Calculated properties

Crystal  Space group  Theory  Density of states N(E) averaged over approximately E_F ± 0.2 eV [states/eV per atom]
Rh₂NiTi₃  P4/mmm  MS2  1.171